We ran DFT (r2SCAN) on pyrochlore bismuth iridate and found that its lowest antisite pair formation energy is 2.70 eV.

When rocksalt tin telluride [Fm-3m] (elements: metals) is calculated with r2SCAN+rVV10, the lowest antisite pair formation energy is 1.56 eV.